First-principles data

When AsIMg₂ [R3m] is calculated with DFT (LDA), the Hill-averaged shear modulus G_H is 9.31 GPa, the E_VRH is 25.02 GPa, the C11 is 59.65 GPa, the C12 is 32.48 GPa and the C13 is 11.29 GPa.
Experiment gives Mg (P63/mmc) a shear modulus of 17 GPa (298 K, annealed), a Young's modulus of 44 GPa (tensile), a C11 of 59.43 GPa (single crystal, 298 K, adiabatic, ultrasonic pulse), a C12 of 26.1 GPa (hcp), a C13 of 21.7 GPa and a C33 of 61.55 GPa (hexagonal, single crystal, 298 K). We ran PET-OMat-S (machine-learned potential) on hcp Mg [P6₃/mmc] and found that its Hill-averaged shear modulus G_H is 19.68 GPa, its E_VRH is 48.84 GPa, its C11 is 59.51 GPa, its C12 is 19.12 GPa, its C13 is 17.30 GPa and its C33 is 56.54 GPa.
We ran Stillinger-Weber (force field) on Hg₃SeTe₂ [P3m1] and found that its Hill-averaged shear modulus G_H is 15.52 GPa, its E_VRH is 41.76 GPa, its C11 is 67.94 GPa, its C12 is 35.07 GPa, its C13 is 32.35 GPa and its C33 is 70.14 GPa.
When BaGeHfO₆Sr [F-43m] is calculated with MACE-MPA-0 (machine-learned potential), the Hill-averaged shear modulus G_H is 98.76 GPa, the E_VRH is 245.6 GPa, the C11 is 276.5 GPa, the C12 is 100.8 GPa, the C44 is 106.8 GPa and the Poisson's ratio from the Hill-averaged bulk and shear moduli is 0.243.
When GeS₃Sn₂ [P-3m1] is calculated with PET-OMat-S (machine-learned potential), the Hill-averaged shear modulus G_H is 28.10 GPa, the E_VRH is 72.24 GPa, the C11 is 90.67 GPa, the C12 is 28.94 GPa, the C13 is 46.28 GPa and the C33 is 81.05 GPa.
We ran SevenNet-l3i5 (machine-learned potential) on BiMn₃Ni₃P₂ [P-6] and found that its Hill-averaged shear modulus G_H is 21.46 GPa, its E_VRH is 60.28 GPa, its C11 is 124.6 GPa, its C12 is 100.8 GPa, its C13 is 85.64 GPa and its C33 is 151.1 GPa.
We ran PET-OMat-S (machine-learned potential) on Co₆Ge₅SnZr [P-6m2] and found that its Hill-averaged shear modulus G_H is 83.83 GPa, its E_VRH is 214.5 GPa, its C11 is 267.3 GPa, its C12 is 95.21 GPa, its C13 is 88.49 GPa and its C33 is 398.3 GPa.
We ran PET-OMAD-S (machine-learned potential) on CaIn₂Sn [P4/mmm] and found that its Hill-averaged shear modulus G_H is 22.07 GPa, its E_VRH is 56.88 GPa, its C11 is 73.31 GPa, its C12 is 31.45 GPa, its C13 is 31.55 GPa and its C33 is 67.69 GPa.
When KNaTa2O6 [P4/mmm] is calculated with DFT-PBE, the Hill-averaged shear modulus G_H is 114.4 GPa, the E_VRH is 286.2 GPa, the C11 is 426.8 GPa, the C12 is 75.79 GPa and the C13 is 72.78 GPa.
When Mo₂N₃Ru [Cmc2₁] is calculated with MACE-MPA-0 (machine-learned potential), the Hill-averaged shear modulus G_H is 136.3 GPa, the E_VRH is 360.8 GPa, the Poisson's ratio from the Hill-averaged bulk and shear moduli is 0.324, the speed of sound (longitudinal, polycrystalline) is 7.445 km s⁻¹, the transverse wave speed c_T in a polycrystalline solid is 3.799 km s⁻¹ and the Debye temperature derived from elastic moduli is 591.8 K.
When Hg₄SSeTe₂ [P3m1] is calculated with DFT-PBE, the Hill-averaged shear modulus G_H is 12.23 GPa, the E_VRH is 33.15 GPa, the C11 is 54.20 GPa, the C12 is 32.78 GPa, the C13 is 25.49 GPa and the C33 is 67.20 GPa.
We ran GFN1-xTB (tight binding) on AlB5N3As3 [Cm] and found that its Hill-averaged shear modulus G_H is 118.4 GPa and its E_VRH is 290.1 GPa.
When cubic perovskite CsGeI₃ is calculated with PET-OMAD-S (machine-learned potential), the Hill-averaged shear modulus G_H is 12.49 GPa, the E_VRH is 30.71 GPa, the C11 is 48.37 GPa, the C12 is 4.13 GPa and the C44 is 8.36 GPa.
When MgTe [Fm-3m] is calculated with DFT-PBE, the Hill-averaged shear modulus G_H is 31.12 GPa, the E_VRH is 76.32 GPa and the total energy per atom referenced to the wurtzite (B4) structure is 67.47 meV/atom.
We ran PET-OMAD-S (machine-learned potential) on InGa5P2As4 [Pm] and found that its Hill-averaged shear modulus G_H is 36.05 GPa, its E_VRH is 91.46 GPa, its Poisson's ratio from the Hill-averaged bulk and shear moduli is 0.269, its calculated Vickers hardness (empirical relation) is 5.443 GPa, its speed of sound (longitudinal, polycrystalline) is 4.757 km s⁻¹ and its transverse wave speed c_T in a polycrystalline solid is 2.676 km s⁻¹.
We ran MACE-MPA-0 (machine-learned potential) on CO₄Si [F-43m] and found that its Hill-averaged shear modulus G_H is 70.67 GPa, its E_VRH is 187.9 GPa, its C11 is 237.3 GPa, its C12 is 156.9 GPa, its C44 is 103.1 GPa and its Poisson's ratio from the Hill-averaged bulk and shear moduli is 0.330.
When PbMgSe2 [R-3m] is calculated with DFT-PBEsol, the Hill-averaged shear modulus G_H is 30.69 GPa, the E_VRH is 78.49 GPa, the C11 is 93.64 GPa, the C12 is 36.65 GPa and the C13 is 44.00 GPa.
We ran PET-OMat-S (machine-learned potential) on L12 Au₃Ni and found that its Hill-averaged shear modulus G_H is 25.17 GPa, its E_VRH is 71.43 GPa, its C11 is 165.6 GPa, its C12 is 138.0 GPa, its C44 is 37.59 GPa and its Poisson's ratio from the Hill-averaged bulk and shear moduli is 0.419.
We ran PET-OMat-S (machine-learned potential) on C₂CrMo₂Nb [P3m1] and found that its Hill-averaged shear modulus G_H is 112.8 GPa, its E_VRH is 291.8 GPa, its C11 is 423.1 GPa, its C12 is 131.3 GPa, its C13 is 152.3 GPa and its C33 is 398.4 GPa.
When AgKS₄Sc₂ [P2/m] is calculated with PET-MAD-S 1.6 (machine-learned potential), the Hill-averaged shear modulus G_H is 21.01 GPa and the E_VRH is 56.10 GPa.
When As2SnZn (I-42d) is measured, the Young's modulus is 97.7 GPa. We ran DFT-PBEsol on chalcopyrite As₂SnZn and found that its Hill-averaged shear modulus G_H is 31.98 GPa, its E_VRH is 81.67 GPa, its C11 is 88.52 GPa, its C12 is 47.35 GPa, its C13 is 46.71 GPa and its C33 is 90.77 GPa.
We ran PET-OMAD-S (machine-learned potential) on Zn2STe [R3m] and found that its Hill-averaged shear modulus G_H is 25.74 GPa, its E_VRH is 67.30 GPa, its C11 is 99.78 GPa, its C12 is 37.95 GPa, its C13 is 34.80 GPa and its C33 is 108.8 GPa.
When CdTe₄Zn₃ [P-43m] is calculated with DFT-PBEsol, the Hill-averaged shear modulus G_H is 20.64 GPa, the E_VRH is 54.10 GPa, the C11 is 65.45 GPa, the C12 is 38.68 GPa and the C44 is 27.60 GPa.
We ran PET-OMAD-S+D3(BJ) (machine-learned potential) on Cd₂MgTe₄Zn [I-4] and found that its Hill-averaged shear modulus G_H is 14.46 GPa, its E_VRH is 39.19 GPa, its C11 is 56.54 GPa, its C12 is 39.44 GPa, its C13 is 39.42 GPa and its C33 is 57.26 GPa.